{"formula": "Ta3Ga2(100)", "sg": "P4/mbm, tetragonal", "case": "film 6.8 angstroms in thickness", "xc": "DFT-PBEsol", "DOS near EF (about ±0.2 eV) [states/eV per atom]": 0.770}